DFT results

Y2Ni3P4 in P-4m2; HSE (remark: doubtful: it includes the strain energy of another functional's geometry); ΔHf: -1.16 eV per atom
CoPd₇ in No. 139; EAM (force field); C44: 79.58 GPa; Hill-averaged Poisson ratio: 0.373; aggregate compressional wave velocity VP: 4.855 km/s; polycrystalline transverse sound velocity: 2.183 km/s; elastic-constant Debye temperature TD: 301.7 K
BaRhAl2 in R-3m; MS2 (remark: doubtful: it includes the strain energy of another functional's geometry); ΔHf: -0.50 eV per atom
ScZrV₂Sb₂ in No. 107; rev-vdW-DF2; theoretical band gap: 0.00 eV
Mg4SO3 in Amm2; r²SCAN; ε(0): 6.5
Ca₂CuO₃ in No. 71, +2% biaxial strain in the (100) plane, other dimensions held; r²SCAN; average nearest-neighbor distance: 2.088 Å; shortest Ca nearest-neighbour distance: 2.378 Å; longest center-to-vertex distance in the Ca coordination polyhedron: 2.525 Å
BaNiGa₂ in No. 166, on the lattice of BaIrGa2; GGA-PBEsol; ab-plane electron-phonon resistivity at 300 K: 30.65 uOhm cm; phonon-limited electrical resistivity ρc at 300 K: 106.2 uOhm cm; λ: 0.723; electronic mean free path ℓ at 300 K: 3.788 nm
LiZn₂ScO₄ in No. 121; r²SCAN; ΔHf: -2.34 eV per atom
AuGaTe₂ in No. 122; GGA-PBEsol; mean atomic volume: 29.5 Å³ per atom
BaSrPdGa in No. 160, at 2 GPa; r²SCAN; electronic DOS in a window of about ±0.2 eV centered on the Fermi energy: 1.033 states/eV per atom; Fermi velocity averaged over the Fermi surface: 3.096 10⁵ m/s
Ba2CoGa in R3m, -0.5% uniaxial strain along [11-20]; r2SCAN+rVV10; electronic DOS in a window of about ±0.2 eV centered on the Fermi energy: 1.183 states/eV per atom; total energy per atom referenced to zero strain: 0.019 meV per atom; uniaxial stress σ (positive in tension): -0.059 GPa
Li4Sr3SnGeN6 in Cm; LAK (remark: doubtful: it includes the strain energy of another functional's geometry); mixing energy relative to Li₄Sr₃Ge₂N₆ and Li₄Sr₃Sn₂N₆ in the C2/m structure: 5.520 meV per atom